First-principles data

Se on the N site of a two-Si-coordinated N dangling bond near the interface of Si3N4 on the polar surfaces of Al0.25Ga0.75N, 3.3 Å into the amorphous Si3N4 from interface 1, the metal face, (0001), of Al0.25Ga0.75N against Si3N4 by hybrid DFT (HSE06) (remark: one site in one model; this method missed its lab check) → isotropic 77Se hyperfine parameter at the most spin-polarized atom in charge state -1 0.4 MHz